{"compound": "tantalum tungsten nitride Ta3W4N7", "space_group": "P-6m2", "method": "HSE06", "density of states within about 0.4 eV of the Fermi level [states/eV per atom]": 0.349, "shear modulus (Hill average) [GPa]": 219.0, "Young's modulus (Hill average) [GPa]": 555.0, "elastic constant C11 [GPa]": 703.5, "elastic constant C12 [GPa]": 188.5, "elastic constant C13 [GPa]": 252.0}
{"compound": "palladium gold tin antimonide PdAu2Sn2Sb2", "space_group": "C2/m", "system": "(110) facet, 11.8 Å film", "method": "AM05", "density of states within about 0.2 eV of the Fermi level [states/eV per atom]": 0.376}
{"compound": "MgCdHf2Ti2O10", "space_group": "Cm", "method": "TASK", "onset of strong absorption (10 per μm) [eV]": 4.366, "reflectance at 589 nm [%]": 11.15, "refractive index at 589 nm": 2.003, "extinction coefficient at 589 nm": 0.000, "refractive index at 193 nm": 2.135, "extinction coefficient at 193 nm": 0.520}
{"compound": "lanthanum iridium platinum silicide LaIrPtSi2", "space_group": "P4/nmm", "system": "(100) facet, 6.3 Å film", "method": "mBEEF", "density of states within about 0.2 eV of the Fermi level [states/eV per atom]": 0.664}
{"compound": "Fe2Co3", "system": "(0001) film, about 10 Å thick ({111} on the underlying cubic axes)", "method": "BEEF-vdW", "remark": "not the ground state", "net moment [μB/atom]": 2.03}
{"compound": "Sr3Al2O6", "space_group": "I4/mmm", "system": "(101) surface, 11.0 Å film", "method": "sX-LDA", "calculated band gap [eV]": 3.53, "lab value": "bulk Sr3Al2O6 (Pa-3): band gap 6.3 eV"}
{"compound": "InSn3 intermetallic", "space_group": "I4/mmm", "system": "Ge_In defect, 1 in 8", "method": "MACE-MPA-0 (machine-learned potential)", "remark": "doubtful: it relaxed to a cell whose proportions differ from the given one's by over 8%", "substitution energy [eV]": 0.44}
{"compound": "barium palladium phosphide BaPdP", "space_group": "P-6m2", "system": "(11-20) facet, 10.4 Å film", "method": "PBEsol", "work function [eV]": 3.20}
{"compound": "scandium antimonide Sc2Sb", "system": "(101) film, about 7 Å thick", "method": "r²SCAN", "density of states within about 0.2 eV of the Fermi level [states/eV per atom]": 1.059}
{"compound": "kotulskite (PdTe)", "space_group": "P6_3/mmc", "system": "Pd_i^× defect, 32-atom cell, Te-rich", "method": "r²SCAN", "defect formation energy [eV]": 1.41}
{"compound": "scandium niobium germanide ScNbGe", "space_group": "P4/nmm", "method": "PET-OMAD-S (machine-learned potential)", "energy of formation [eV/atom]": -0.69}
{"compound": "strontium copper osmium oxide Sr2CuOsO6", "space_group": "I4/m", "system": "(100) facet, 8.0 Å film", "method": "r²SCAN", "remark": "doubtful: the gap is so narrow that the bands may be crossed or inverted", "calculated band gap [eV]": 0.14}